compound	space group	system	functional	result	experiment
RhNiAg4	Pmmm	-	DFT-PBEsol	net magnetic moment μ 0.09 μB/atom	-
MgBeGe2As4	I-4	-	DFT (LDA)	directional harmonic mean hole mass ⟨1/m_h*⟩⁻¹ 0.137 m0	-
LuAgF4	P4/mmm	-	DFT-PBEsol	real part of the complex refractive index at 193 nm 1.978; extinction coefficient k at 193 nm 0.421; zero-frequency electronic refractive index (directional average) 1.678; signed birefringence (n_ε − n_ω) 0.008	-
AsSeCl	C2/m	under 1 GPa	rVV10	d_max from Se to its first coordination shell 2.606 Å; volume strain ε_V -3.186 %	-
InSe	C2/m	-1.5% uniaxial strain along [001]	DFT (LDA)	calculated min. direct gap 1.111 eV	unstrained InSe (hexagonal layered): smallest direct gap 1.4 eV
zinc-blende GaN	F-43m	+3% uniaxial strain along [111], other dimensions held	GFN1-xTB (tight binding)	strain energy 6.575 meV per atom; uniaxial tensile stress (negative in compression) 5.263 GPa	-
Na2Al2Po3Te	Fmm2	-	DFT-r2SCAN	cell volume per atom 31.3 A^3/atom	-
ZnCuAl	Ama2	-	DFT-r2SCAN	cell volume per atom 13.4 A^3/atom	-